Simulation summary

r2SCAN+rVV10 predicts that Ti8Ni intermetallic (I4/mmm) has an atomic volume of 16.0 Å3/atom.

HSE06 gives the lead calcium sulfide PbCa3S4 (Cmmm) an atomic volume of 24.2 Å3/atom.

PET-OMat-S (machine-learned potential) predicts that magnesium dicarbide (P4_2/mnm) (+3% biaxial strain parallel to (100)) has an atomic volume of 13.2 Å3/atom.

r2SCAN predicts that CoAl2SO8 (Cmmm) (-0.8% biaxial strain parallel to (001)) has an atomic volume of 8.3 Å3/atom.

PET-OMAD-S (machine-learned potential) predicts that the vanadium aluminum carbide V5AlC2 (P-6m2) has an atomic volume of 11.5 Å3/atom.

r2SCAN+rVV10 gives Ba2LaAcO4Cl2 (Amm2) an atomic volume of 23.0 Å3/atom.

PET-OMat-S (machine-learned potential) predicts that the molybdenum cobalt nickel silicide Mo3Co2NiSi3 (P3m1) has an atomic volume of 14.4 Å3/atom.

LAK gives Mg2YSbO6 (R3) an atomic volume of 11.8 Å3/atom.